DFT results

S_Ni at the Σ3 (112)[1-10] STGB in CsCl-type NiAl, area per solute atom of 0.80 nm²
functional: GGA-PBEsol
remark: not checked against measurements
segregation energy from a substitutional site in bulk NiAl (negative if bound) (most stable site): -0.70 eV